Simulation summary

Within r²SCAN on HSE06 geometries, the nitrogen–vacancy complex (N_O–Vac_Zn) in ZnO (charge 0, spin 1/2, about C1 symmetry, nucleus: Zn with 4 O at 1.93 to 2.07 Å, 2.9 Å from the atom with the most spin) (remark: this charge is never the stable one; the isotropic part lacks core polarization) is found to have an a_iso(⁶⁷Zn) of 1.85 MHz and a b(⁶⁷Zn) (hyperfine convention A∥ = a + 2b) of 0.59 MHz.
Within HSE06, a cobalt dopant on a gallium site in InGaZnO4 [P2/m, monoclinic] (Ga and Zn ordered in rows, charge 0, spin 2, about Cs symmetry, nucleus: Zn with 4 O at 1.98 to 2.01 Å, 3.34 Å from the atom with the most spin, mean of 2 alike) (remark: the isotropic part lacks core polarization) is found to have an a_iso(⁶⁷Zn) of 0.80 MHz and a b(⁶⁷Zn) (hyperfine convention A∥ = a + 2b) of 0.28 MHz.
Within DD-PBE0 on HSE06 geometries, substitutional zinc in Si (charge -1, spin 1/2, about Cs symmetry, nucleus: Zn with 4 Si at 2.35 to 2.50 Å, part of the defect, 2.5 Å from the atom with the most spin) (remark: the isotropic part lacks core polarization) is found to have an a_iso(⁶⁷Zn) of -9.72 MHz and a b(⁶⁷Zn) (hyperfine convention A∥ = a + 2b) of 9.39 MHz.